DFT results

PtSeS [P2/m] by rev-vdW-DF2 → energy of mixing from PtS2 and PtSe2 in the R-3m structure 3.863 meV/atom